Relaxed structures from a DFT study of one Re atom on free-standing monolayer 1H-MoS2 with Nb in place of one Mo

They can include metastable forms and reference structures, such as a clean host or a free molecule. Learned potentials proposed many of the starting structures, and made any amorphous part.

A slab (Mo26NbReS54), relaxed in r2SCAN+rVV10:
82
Lattice="14.2758 8.2421 0 -14.2758 8.2421 0 0 0 17" pbc="T T F"
S -0.041 2.155 6.826
S 3.088 1.833 6.945
S -3.165 1.917 6.947
S -7.852 4.56 6.935
S -4.737 4.634 6.937
S 4.725 4.56 6.936
S 7.858 4.553 6.942
S -1.617 4.744 6.93
S 1.578 4.689 6.938
S -9.581 7.317 6.948
S -6.415 7.308 6.938
S 3.224 7.309 6.935
S 6.37 7.29 6.94
S 9.501 7.336 6.94
S -3.198 7.428 6.944
S -0.015 7.422 6.947
S -8.058 10.047 6.933
S -5.008 9.988 6.858
S 1.788 9.981 6.865
S 4.891 10.008 6.93
S 7.99 10.077 6.943
S -3.335 12.747 6.926
S 0.235 12.73 6.914
S 3.412 12.695 6.862
S 12.655 7.439 6.955
S -1.617 10.246 7.016
S 1.472 15.469 7.008
Nb -0.117 0.49 8.5
Mo 4.671 2.734 8.5
Mo -4.732 2.808 8.5
Mo -1.611 2.949 8.5
Mo 1.565 2.876 8.5
Mo -9.433 5.457 8.5
Mo -6.328 5.499 8.5
Mo 3.181 5.518 8.5
Mo 6.306 5.462 8.5
Mo 9.419 5.517 8.501
Mo -3.192 5.609 8.501
Mo -0.016 5.606 8.5
Mo -11.171 8.248 8.499
Mo -8.007 8.225 8.5
Mo -4.86 8.243 8.501
Mo 1.655 8.234 8.5
Mo 4.817 8.206 8.5
Mo 7.94 8.237 8.5
Mo -1.611 8.332 8.501
Mo 11.022 8.317 8.5
Mo 0.362 10.831 8.5
Mo -6.491 10.939 8.501
Mo -3.61 10.862 8.501
Mo 3.337 10.907 8.5
Mo 6.422 10.972 8.5
Mo -1.631 12.322 8.501
Mo 1.974 13.494 8.5
Re -0.298 14.493 8.5
S 12.656 7.438 10.044
S -1.616 10.246 9.986
S 1.472 15.469 9.991
S 3.088 1.833 10.054
S -3.165 1.917 10.053
S -7.853 4.56 10.066
S -4.737 4.633 10.064
S 4.724 4.56 10.064
S 7.858 4.553 10.059
S -1.617 4.744 10.071
S 1.578 4.688 10.062
S -9.581 7.318 10.051
S -6.416 7.308 10.062
S 3.224 7.309 10.065
S 6.37 7.29 10.061
S 9.501 7.336 10.06
S -3.197 7.428 10.058
S -0.015 7.422 10.055
S -8.059 10.046 10.067
S -5.008 9.988 10.144
S 1.788 9.982 10.135
S 4.891 10.008 10.07
S 7.99 10.077 10.058
S -3.335 12.747 10.075
S 0.236 12.731 10.086
S 3.412 12.696 10.138
S -0.041 2.154 10.174

A slab (Mo26NbReS54, net moment 2 μB), relaxed in r2SCAN+rVV10:
82
Lattice="14.2758 8.2421 0 -14.2758 8.2421 0 0 0 17" pbc="T T F"
S -1.288 15.734 5.916
Re -2.357 15.116 7.607
S -0.039 1.834 7.843
S 9.568 7.289 7.784
S -11.108 10.064 7.85
S -3.173 12.872 7.785
S 1.575 15.522 7.843
S -3.183 1.849 7.944
S -7.918 4.574 7.891
S -4.749 4.574 7.909
S -1.587 4.585 7.895
S 1.581 4.579 7.865
S 4.761 4.581 7.856
S -9.513 7.311 7.865
S -6.335 7.315 7.876
S -3.157 7.32 7.889
S 0.009 7.329 7.892
S 3.174 7.33 7.876
S 6.36 7.341 7.872
S -7.921 10.064 7.856
S -4.732 10.068 7.873
S -1.551 10.066 7.905
S 1.593 10.074 7.909
S 4.767 10.079 7.889
S 7.949 10.097 7.905
S -6.344 12.814 7.86
S 0.016 12.792 7.944
S 3.183 12.807 7.895
Mo 1.585 2.736 9.407
Mo -9.506 5.491 9.439
Mo -6.338 5.498 9.449
Mo 0.009 5.495 9.439
Mo 3.177 5.489 9.42
Mo 6.354 5.495 9.412
Mo -11.107 8.236 9.407
Mo -7.927 8.238 9.42
Mo -4.75 8.24 9.432
Mo 1.599 8.235 9.45
Mo 4.767 8.24 9.431
Mo 7.951 8.252 9.436
Mo -9.514 10.984 9.405
Mo -6.333 10.987 9.412
Mo -3.147 10.991 9.436
Mo -4.754 13.732 9.418
Nb -0.098 16.421 9.379
Mo -4.759 2.763 9.491
Mo -1.587 2.757 9.454
Mo -3.165 5.503 9.458
Mo -1.578 8.238 9.453
Mo 11.028 8.302 9.542
Mo 0.019 10.97 9.491
Mo 3.189 10.981 9.457
Mo 6.352 10.987 9.452
Mo -1.566 13.63 9.543
Mo 1.6 13.72 9.454
S 0.006 1.798 10.975
S -7.927 4.583 11.004
S -4.758 4.606 11.024
S -1.567 4.589 11.006
S 1.598 4.557 10.976
S 4.767 4.569 10.965
S -12.709 7.337 10.975
S -9.524 7.337 10.976
S -6.347 7.339 10.99
S -3.173 7.333 11.007
S 0.012 7.317 11.005
S 3.189 7.307 10.99
S 6.356 7.327 10.978
S 9.472 7.301 11.024
S 1.617 10.05 11.024
S -11.106 10.065 10.956
S -7.929 10.075 10.966
S -4.747 10.072 10.978
S -1.597 10.064 11.018
S 4.771 10.059 11.006
S 7.923 10.058 11.018
S -6.345 12.814 10.968
S -3.211 12.784 11.025
S 3.197 12.821 11.006
S -1.642 15.529 11.037
S -3.148 1.898 11.084
S 0.076 12.798 11.084

A slab (Mo26NbReS54, net moment 2 μB), relaxed in r2SCAN+rVV10:
82
Lattice="14.2758 8.2421 0 -14.2758 8.2421 0 0 0 17" pbc="T T F"
S 12.641 7.583 6.708
S -3.433 12.689 6.728
S 0.264 12.67 6.748
S 3.168 1.83 6.888
S -3.197 1.873 6.903
S 0.008 1.893 6.883
S -7.908 4.573 6.876
S -4.754 4.595 6.879
S -1.589 4.602 6.881
S 1.583 4.596 6.879
S 4.738 4.572 6.879
S 7.876 4.577 6.899
S -12.647 7.308 6.9
S -9.501 7.325 6.881
S -6.347 7.322 6.878
S -3.169 7.334 6.885
S -0.002 7.331 6.887
S 3.179 7.32 6.878
S 6.333 7.325 6.883
S 9.491 7.335 6.924
S -4.785 10.044 6.899
S 1.619 10.034 6.899
S -7.946 10.067 6.88
S -1.584 10.075 6.932
S 4.776 10.064 6.879
S 7.929 10.076 6.884
S 3.237 12.809 6.894
Re -1.577 13.716 7.466
Mo 4.749 2.744 8.44
Mo -4.774 2.776 8.444
Mo -1.599 2.792 8.448
Mo 1.597 2.78 8.443
Mo -9.472 5.491 8.44
Mo -6.337 5.497 8.437
Mo -3.171 5.511 8.442
Mo -0.002 5.507 8.442
Mo 3.167 5.498 8.438
Mo 6.305 5.493 8.443
Mo -11.075 8.243 8.447
Mo -7.927 8.238 8.44
Mo -4.771 8.224 8.443
Mo 1.603 8.219 8.445
Mo 4.76 8.238 8.441
Mo 7.906 8.249 8.45
Mo -6.379 10.975 8.447
Mo 3.213 10.968 8.447
Mo 6.354 10.987 8.44
Nb 0.003 0.029 8.467
Mo 9.446 5.488 8.468
Mo -1.586 8.238 8.452
Mo 11.062 8.299 8.471
Mo 0.057 10.95 8.473
Mo -3.22 10.965 8.467
Mo 1.666 13.707 8.467
Mo -1.57 13.721 9.677
S 3.172 1.835 9.999
S -3.204 1.9 10.003
S 0.015 1.915 10.019
S -7.904 4.574 10
S -4.759 4.6 10.001
S -1.59 4.608 10.006
S 1.587 4.599 10.001
S 4.733 4.572 10
S 7.85 4.571 10.003
S -12.635 7.316 10.016
S -9.494 7.324 10.003
S -6.351 7.317 10
S -3.176 7.327 10.006
S 0.003 7.324 10.006
S 3.183 7.315 10.002
S 6.325 7.325 10.005
S 9.475 7.342 9.998
S -4.803 10.027 10.002
S 1.64 10.016 10.007
S -7.952 10.063 10.003
S -1.586 10.063 9.994
S 4.783 10.062 10.005
S 7.924 10.083 10.004
S 3.263 12.805 10.003
S -3.499 12.654 10.249
S 12.636 7.659 10.292
S 0.337 12.635 10.253

A slab (Mo26NbReS54, net moment 2 μB), relaxed in r2SCAN+rVV10:
82
Lattice="14.2758 8.2421 0 -14.2758 8.2421 0 0 0 17" pbc="T T F"
S 0.311 1.698 6.709
S 10.773 9.859 6.747
S -1.569 4.936 6.752
S -4.768 4.571 7.009
S 1.619 4.595 7.004
S 4.769 4.567 6.998
S 9.456 7.243 7
S -9.491 7.302 6.995
S -6.343 7.315 6.997
S 3.179 7.331 6.997
S 6.321 7.298 6.997
S -3.192 7.376 7.002
S 0.032 7.389 7.001
S 7.853 10.043 6.995
S -11.031 10.055 6.998
S -7.914 10.05 7.001
S -4.765 10.07 7.003
S -1.587 10.084 7
S 1.591 10.086 7.003
S 4.742 10.057 7
S -6.364 12.786 7.003
S -3.188 12.788 7
S 0.002 12.806 7.004
S 3.188 12.797 7.001
S 6.341 12.807 6.996
S -1.625 15.511 6.986
S 1.649 15.501 6.982
Mo -1.611 2.732 7.324
Mo 1.653 2.741 8.529
Mo -3.17 5.535 8.536
Mo 0.028 5.547 8.534
Mo 11.036 8.175 8.535
Mo 9.454 10.946 8.529
Nb 0.021 16.454 8.534
Mo -6.349 5.483 8.551
Mo 3.189 5.5 8.553
Mo 6.337 5.475 8.562
Mo -11.06 8.218 8.552
Mo -7.919 8.22 8.56
Mo -4.77 8.249 8.56
Mo 4.753 8.23 8.562
Mo 7.891 8.205 8.555
Mo -1.583 8.267 8.558
Mo 1.604 8.265 8.561
Mo -9.486 10.975 8.558
Mo -6.348 10.968 8.566
Mo -3.179 10.975 8.564
Mo 0 10.987 8.563
Mo 3.177 10.98 8.564
Mo 6.315 10.974 8.557
Mo -4.786 13.687 8.562
Mo -1.601 13.699 8.556
Mo 1.608 13.699 8.559
Mo 4.769 13.72 8.559
Re -1.613 2.74 9.534
S -4.759 4.561 10.07
S 1.605 4.584 10.077
S 4.76 4.566 10.118
S -9.498 7.305 10.12
S -6.342 7.306 10.118
S 3.176 7.323 10.12
S 6.326 7.303 10.124
S 9.473 7.264 10.108
S -3.186 7.351 10.105
S 0.025 7.363 10.105
S -7.922 10.048 10.123
S -11.058 10.061 10.098
S -4.763 10.065 10.126
S -1.586 10.078 10.124
S 1.59 10.082 10.125
S 4.749 10.058 10.124
S 7.88 10.052 10.103
S -6.364 12.791 10.126
S -3.183 12.795 10.122
S 0 12.813 10.115
S 3.188 12.803 10.123
S 6.348 12.807 10.116
S -1.625 15.527 10.102
S 1.633 15.518 10.118
S 0.242 1.734 10.291
S -1.57 4.859 10.277
S 10.84 9.907 10.254

A slab (Mo26NbReS54, net moment 2 μB), relaxed in r2SCAN+rVV10:
82
Lattice="14.2758 8.2421 0 -14.2758 8.2421 0 0 0 17" pbc="T T F"
S -3.153 2.14 6.744
S 9.291 7.169 6.722
S -1.373 15.403 6.708
S 0.023 1.881 6.897
S -7.91 4.579 6.884
S -4.759 4.631 6.896
S -1.547 4.645 6.891
S 1.611 4.597 6.877
S 4.763 4.573 6.875
S -12.616 7.307 6.882
S -9.487 7.318 6.877
S -6.329 7.339 6.875
S 3.185 7.331 6.873
S 6.324 7.322 6.894
S -3.154 7.35 6.875
S 0.024 7.354 6.873
S -11.089 10.073 6.885
S -7.93 10.063 6.874
S -4.747 10.068 6.879
S -1.567 10.075 6.881
S 1.62 10.075 6.876
S 4.785 10.077 6.881
S 7.953 10.079 6.929
S -6.356 12.778 6.894
S -3.159 12.798 6.922
S 0.041 12.784 6.902
S 3.208 12.812 6.879
Re 11.105 8.266 7.465
Mo 1.619 2.775 8.443
Mo -9.49 5.49 8.44
Mo -6.339 5.525 8.442
Mo -3.152 5.544 8.444
Mo 0.038 5.54 8.436
Mo 3.189 5.504 8.435
Mo 6.333 5.476 8.441
Mo -11.052 8.239 8.441
Mo -7.913 8.239 8.435
Mo -4.743 8.249 8.437
Mo 4.755 8.245 8.439
Mo -1.566 8.255 8.437
Mo 1.61 8.252 8.433
Mo -9.507 10.987 8.436
Mo -6.348 10.959 8.438
Mo -3.161 10.968 8.446
Mo 0.035 10.966 8.442
Mo 3.205 10.987 8.439
Mo 6.36 10.995 8.448
Mo 1.636 13.708 8.447
Mo -4.745 2.82 8.47
Mo -1.555 2.835 8.463
Nb -14.233 8.234 8.466
Mo 7.905 8.216 8.463
Mo -4.782 13.682 8.464
Mo -1.541 13.678 8.471
Mo 11.113 8.269 9.675
S 0.037 1.889 10.013
S -7.913 4.586 10.003
S 1.614 4.604 9.999
S 4.757 4.57 9.999
S -4.764 4.659 10.004
S -1.537 4.67 9.999
S -12.592 7.302 10.018
S -9.481 7.321 9.998
S -6.332 7.345 9.999
S 3.18 7.33 9.996
S 6.3 7.315 9.997
S -3.153 7.357 10.002
S 0.028 7.356 9.996
S -11.082 10.076 9.995
S -7.932 10.059 9.996
S -4.752 10.061 10.002
S -1.564 10.067 10.001
S 1.622 10.067 9.998
S 4.776 10.074 10.003
S 7.941 10.082 9.99
S -6.375 12.759 9.997
S -3.163 12.78 9.996
S 0.06 12.763 10.002
S 3.214 12.807 10.004
S 9.226 7.129 10.245
S -3.144 2.222 10.251
S -1.309 15.361 10.292

A slab (Mo26NbReS54, net moment 4 μB), relaxed in r2SCAN+rVV10:
82
Lattice="14.2758 8.2421 0 -14.2758 8.2421 0 0 0 17" pbc="T T F"
S -0.01 1.95 5.894
S -3.253 12.781 5.934
S -1.603 15.506 5.941
S -4.76 4.543 6.049
S -1.601 4.598 6.008
S 1.604 4.621 5.997
S 4.768 4.578 6.026
S 7.916 4.572 6.022
S -6.353 7.294 6.042
S -3.178 7.314 6.022
S 0.012 7.334 6.02
S 3.191 7.342 6.04
S -7.933 10.048 6.027
S -4.785 10.038 6.005
S 11.105 10.007 6.049
S -11.085 10.056 6.008
S -1.57 10.056 6.008
S 0.045 12.772 5.998
S 1.664 15.505 5.97
S -9.517 7.317 6.053
S 6.369 7.329 6.054
S 9.561 7.337 6.055
S 1.584 10.067 6.051
S 4.772 10.067 6.064
S 7.943 10.054 6.065
S 3.191 12.796 6.058
S 6.347 12.801 6.065
Nb 0.039 0.056 7.423
Mo -1.591 2.757 7.548
Mo 1.605 2.778 7.525
Mo -3.186 10.961 7.535
Mo -1.604 13.634 7.469
Mo -6.338 5.473 7.61
Mo -3.171 5.489 7.584
Mo 0.003 5.5 7.564
Mo 3.18 5.502 7.579
Mo 6.349 5.485 7.591
Mo -11.12 8.245 7.585
Mo -7.929 8.228 7.601
Mo -4.764 8.225 7.582
Mo -1.586 8.232 7.575
Mo 1.59 8.236 7.598
Mo 4.774 8.235 7.612
Mo 7.962 8.226 7.617
Mo 11.2 8.172 7.607
Mo -9.514 10.98 7.577
Mo -6.35 10.974 7.573
Mo -0.021 10.985 7.59
Mo 3.175 10.977 7.618
Mo 6.357 10.974 7.625
Mo 9.538 10.953 7.611
Mo -4.759 13.724 7.565
Mo 1.593 13.707 7.6
Mo 4.759 13.726 7.618
S 3.154 1.849 9.116
S 0.016 1.871 9.071
S -1.58 4.572 9.122
S 1.589 4.578 9.115
S 4.757 4.568 9.137
S -3.171 7.319 9.137
S -0.006 7.314 9.137
S 11.169 10.018 9.138
S -7.93 10.071 9.141
S -4.756 10.065 9.122
S -1.615 10.06 9.123
S -6.337 12.806 9.132
S -3.175 12.79 9.077
S -4.735 4.556 9.157
S -9.533 7.334 9.156
S -6.337 7.314 9.155
S 3.177 7.315 9.154
S 6.366 7.305 9.164
S 9.589 7.29 9.15
S 1.567 10.065 9.155
S 4.765 10.058 9.176
S 7.956 10.052 9.178
S 3.179 12.802 9.169
S 6.354 12.812 9.175
S 0.003 12.868 9.228
S 1.524 15.508 9.237
Re -0.839 15.104 9.41
S 12.397 7.535 11.106
